{"compound": "In₂Ga₂S₃Te", "system": "free-standing 2D crystal", "method": "DFT (PBEsol)", "E_vac − E_VBM [eV]": 5.4}
{"compound": "WZ GaAs", "method": "MACE-MPA-0 (machine-learned potential)", "Voigt–Reuss–Hill shear modulus [GPa]": 31.75, "Young's modulus E in the Hill approximation [GPa]": 82.06, "c11 [GPa]": 110.8, "c12 [GPa]": 50.31, "c13 [GPa]": 32.57, "c33 [GPa]": 140.6, "measured": "GaAs (F-43m): Young's modulus 116 GPa; GaAs (phase not stated): shear modulus 46.6 GPa (isotropic average)"}
{"compound": "Al₂NP", "space_group": "#160", "method": "MACE-MPA-0+D3(BJ) (machine-learned potential)", "V/N [Å^3/atom]": 15}
{"compound": "GaSbP₆", "space_group": "#160", "system": "-2% biaxial strain parallel to (0001)", "method": "DFT (PBEsol)", "average DOS within approximately ±0.2 eV of the Fermi level [states/eV per atom]": 0.223, "E(ε) − E(0) [meV/atom]": 6.687, "average of the two in-plane principal stresses (tension taken as positive) [GPa]": -2.789}
{"compound": "ordered PtSe₁.₂₅Te₀.₇₅", "space_group": "#156", "system": "uniaxial strain ∥ [11̄00]: +3%", "method": "PBE+D3(BJ)", "average DOS within approximately ±0.4 eV of the Fermi level [states/eV per atom]": 0.329, "E(ε) − E(0) [meV/atom]": 7.309, "stress along the uniaxial loading direction (positive for tension) [GPa]": 3.776}
{"compound": "HfWO₅", "space_group": "#6", "system": "-0.75% biaxial strain parallel to (100)", "method": "DFT (PBE)", "V/N [Å^3/atom]": 14}
{"compound": "L10 CoNi", "system": "at 10 GPa", "method": "r2SCAN meta-GGA", "minimum optical phonon frequency ω_min at the Γ point (imaginary modes negative) [1/cm]": 209.1}
{"compound": "KRbCu₂O₃", "space_group": "#166", "method": "r2SCAN meta-GGA", "average DOS within approximately ±0.2 eV of the Fermi level [states/eV per atom]": 0.492}